DFT results

At the RPBE//rev-vdW-DF2 level, the surface reaction O2(ads) → 2 O(ads) on O-precovered tetragonal WSi2(112) (Si termination, 12.9 O/nm²) (1.24 nm² cell) (remark: the surface itself rearranges; the layer rearranges into a higher form than its reference, and a lower one may exist; it may split as it lands; may include a further rebuilding of the surface) shows a forward barrier Ea,fwd, referenced to the adsorbed reactant of 0.54 eV.
At the DFT-PBEsol level, Ga,V-codoped polar orthorhombic HfO2 (Pca2₁) with 9.38% Ga and 9.38% V on the cation sites (stress-free, one quasi-random Hf26Ga3V3O64 cell, single domain, axis 1 the long one and 3 along the polarization as counted from fluorite) (remark: not checked against measurements; uncertain, as one strain is very soft; functionals disagree widely) shows a piezoelectric coefficient d33 of -1.0 pm/V.